Calculated properties

PBEsol gives CaIrPtSi2 in I-4m2 (remark: without LO-TO splitting) a highest optical phonon frequency at Γ of 477 cm^-1.
PBEsol predicts that tetragonal CaInAlSe₄ in I4̄, no. 82 has an isotropic shear modulus μ (Hill approximation) of 9.64 GPa, a polycrystalline Young's modulus (Hill) of 25.30 GPa, a C11 of 62.33 GPa, a C12 of 16.78 GPa and a C13 of 17.43 GPa.
LDA gives scheelite ZrGeO₄ (+1.6% (100) biaxial strain) a strain energy of 5.860 meV atom⁻¹ and an average in-plane stress (tensile positive) of 5.907 GPa.
HSE06 gives cubic Sr₂TiGeO₆ in Fm3̄m, no. 225 a conduction-band effective mass of 1.46 m0.